DFT results

r2SCAN molecular dynamics predicts that a lattice O atom given an initial recoil energy in InGaZnO₄ (Ga/Zn-ordered layered cell with b shortest and c longest, coordinated by 2 Ga and 2 Zn, 182-atom cell, 0 K, kick direction [0.54 1 0.46], 52° off the closest bond direction, missing the In atom 4.6 Å downrange by 1.1 Å, one MD trajectory at 14.3 eV recoil energy) (remark: may be off, as a trajectory didn't conserve energy well; may depend on the k-points and the cell's size) has a potential energy over the perfect crystal's (at 28.82 fs) of 9.55 eV, a potential energy over the perfect crystal's (at 42.84 fs) of 9.77 eV, a potential energy over the perfect crystal's (at 62.3 fs) of 9.62 eV, a potential energy over the perfect crystal's (at 95.16 fs) of 10.30 eV, a potential energy over the perfect crystal's (at 140.16 fs) of 10.39 eV and a potential energy over the perfect crystal's (at 207.66 fs) of 9.18 eV.